DFT results

A substitutional Br impurity at the Cl site (Br_{Cl}) (site 4 of 4) in Li₃CuCl₄ (R3m) (1/16 substitution) was studied in r2SCAN+rVV10, where its substitution energy E_sub equals 0.5 eV.
Within r2SCAN, a neutral missing Se atom (v_{Se}) (3-fold site) in Chevrel-phase EuMo₆Se₈ (pure-element reservoirs, 30-atom supercell) (remark: doubtful: it includes the strain energy of another functional's geometry) is found to have a formation enthalpy of 2.5 eV.